Computed values

## C3N4 (P6_3/mmc, no. 194), spin-unpolarized
r2SCAN+rVV10 results
density ρ: 2.22 g cm⁻³
cohesive energy of the solid: 5.78 eV/atom
measured: C3N4 (cubic (c-C3N4), primitive): density 2.62 g/cm³ (X-ray density, recovered to ambient, X-ray diffraction)

## BiNi2Fe (Amm2, no. 38)
r2SCAN+rVV10 results
remark: the magnetic order is undecided
magnetization M: 1.03 Bohr magnetons per atom

## InFeO3 (Pna2_1, no. 33)
r²SCAN results
modulus of elasticity in shear: 43 GPa
Young's modulus E: 117 GPa

## FeSeF7 (R3m, no. 160)
r2SCAN+U+rVV10 results
remark: the magnetic order is undecided
maximum on-site magnetic moment: 4.02 μ_B
μ_0M_s: 0.12 T
energy change from FM to the most stable non-FM ordering: -63 meV per magnetic atom

## FeB2 (I4_1/amd, no. 141)
r²SCAN results
density ρ: 5.42 g cm⁻³
cohesive energy of the solid: 5.66 eV/atom
DOS at the Fermi level: 0.374 per eV per atom

## V2FeLiO7 (Cc, no. 9)
r2SCAN+U results
compression modulus: 47 GPa

## BeHg3S4 (P2/c, no. 13)
r2SCAN+rVV10 results
magnetization M: 0.00 Bohr magnetons per atom

## Pd2TiO6 (Cmmm), (100) surface
r²SCAN results
surface formation energy: 1.12 J/m²

## Y2TiO7 (P2_1/m, no. 11)
r2SCAN+rVV10 results
density ρ: 3.92 g cm⁻³
ΔE vs. competing phases: 105 meV per atom
cohesive energy of the solid: 6.30 eV/atom

## Nb4Ge3 (I4/mcm, no. 140)
r²SCAN results
magnetization M: 0.00 Bohr magnetons per atom

## V11MnCN5H2 (Cm, no. 8)
r²SCAN results
density ρ: 6.12 g cm⁻³
cohesive energy of the solid: 5.40 eV/atom
DOS at the Fermi level: 0.481 per eV per atom

## Li2C2O4·8H2O (P-1)
r²SCAN results
density ρ: 1.72 g cm⁻³
ΔE vs. competing phases: 47 meV per atom
cohesive energy of the solid: 3.99 eV/atom